Within detailed balance with unit sticking on RPBE//rev-vdW-DF2, CH₃NCH₂* on Al-terminated Ni₂Al₃(101̄1) (remark: the same calculation in rev-vdW-DF2 missed its lab check on binding energies) is found to have a log10 of the desorption rate constant in s⁻¹ (200 °C) of -0.1, a log10 of the desorption rate constant in s⁻¹ (300 °C) of 3.0 and a log10 of the desorption rate constant in s⁻¹ (400 °C) of 5.2.